[HSE06 on r2SCAN geometries] low-density amorphous structure of InGaZnO4 at 5.24 grams per cubic centimetre, O atom (bonded to 1 In and 2 Ga; 3.46 Å from the defect) at an O vacancy (charge +2; the missing O was bonded to 2 In and 2 Zn; nearest metals In at 2.0 Å, Zn at 2.2 Å, Zn at 2.3 Å, Ga at 3.4 Å and Ga at 3.8 Å) (remark: such values missed their lab check; a learned potential made the glass; includes a lasting rearrangement of the glass): ¹⁷O quadrupole coupling C_Q (eQV_zz/h) = 6.32 MHz